First-principles data

TcRb2CsO4 (I-42m, #121) / DFT (r2SCAN) (remark: doubtful: the cell and its end members may not have kept one structure) / mixing enthalpy with respect to I-42m Cs3TcO4 and I-42m Rb3TcO4: -10.20 meV per atom